Simulation summary

r2SCAN+rVV10 run on PdCrTe4 in P2/m finished: Cr spin moment magnitude (with SOC) = 3.04 μ_B
r2SCAN+U+rVV10 run on TlMo2O2Cl7 in Pmmn finished: Mo spin moment magnitude (with SOC) = 0.40 μ_B
r²SCAN run on Ti2Co2Ir2GaAl in P-4m2 finished: Co spin moment magnitude (with SOC) = 1.45 μ_B
r²SCAN run on double perovskite Sr2NiReO6 finished: Ni spin moment magnitude (with SOC) = 1.67 μ_B, Re spin moment magnitude (with SOC) = 0.42 μ_B, total spin magnetization with SOC = 2.92 μB per formula unit